## Ba2Ir2BGe2 [C2/m], neutral Ge on the B site, 28-atom cell, chemical potentials of the pure elements
MACE-MPA-0 (machine-learned potential) results
E_form: 0.34 eV

## intermetallic Pd7Cu3 [C2/m], neutral Pd monovacancy (site 1 of 4), supercell of 30 atoms, under palladium-rich conditions
HSE results
remark: doubtful: it includes the strain energy of another functional's geometry
E_form: 1.25 eV

## Cs2LiMnH6 [P-3], neutral He interstitial, 30-atom cell, from the pure elements
PET-OMat-S (machine-learned potential) results
E_form: 7.55 eV

## ordered ZrTiGe0.5Si0.5 [P4mm], neutral Ar interstitial defect, 24-atom cell, chemical potentials of the pure elements
r²SCAN results
E_form: 7.34 eV

## intermetallic VPd5Au2 [I4/mmm], neutral H interstitial defect, 32-atom cell, chemical potentials of the pure elements
PET-OMat-S (machine-learned potential) results
E_form: 0.10 eV

## magnesium lanthanum antimonide (MgLaSb2) [P4/nmm], neutral Mg on the Sb site (8-fold site), 32-atom cell, chemical potentials of the pure elements
HSE results
remark: doubtful: it includes the strain energy of another functional's geometry
E_form: 1.30 eV

## tin platinum sulfide (Sn4PtS10) [P-3m1], neutral Sn monovacancy (site 2 of 2), 45-atom cell, chemical potentials of the pure elements
LDA results
remark: doubtful: it includes the strain energy of another functional's geometry
E_form: 3.43 eV

## Sc7As2Te2 [Imm2], neutral Te self-interstitial, 33-atom cell, chemical potentials of the pure elements
PET-OMAD-S (machine-learned potential) results
E_form: 0.21 eV

## Sb6S2Se4Te3 [P1], neutral Se monovacancy (site 1 of 4), 30-atom cell, chemical potentials of the pure elements
r2SCAN+rVV10 results
remark: doubtful: it includes the strain energy of another functional's geometry
E_form: 1.34 eV

## magnesium cadmium zinc oxide (Mg3CdZn2O6) [C222], neutral F interstitial defect, 24-atom cell, chemical potentials of the pure elements
r²SCAN results
E_form: -0.28 eV

## intermetallic YTi2Rh2 [I4/mmm], neutral Ti monovacancy, 25-atom cell, chemical potentials of the pure elements
HSE results
remark: doubtful: it includes the strain energy of another functional's geometry
E_form: 2.69 eV

## BaBi4O6Cl2 [I4/mmm], neutral Bi monovacancy (site 1 of 2), 26-atom cell, chemical potentials of the pure elements
optB86b-vdW results
remark: doubtful: it includes the strain energy of another functional's geometry
E_form: 4.73 eV